Computed values

## Na4MoO5 (P21/c)
r2SCAN results
bulk modulus: 61 GPa

## NiNb2O6 (P42/n)
r²SCAN+U results
bulk modulus: 169 GPa

## BaRu2Si2 (#70)
r2SCAN results
bulk modulus: 116 GPa

## YMg(CN2)N (#160)
r2SCAN results
bulk modulus: 118 GPa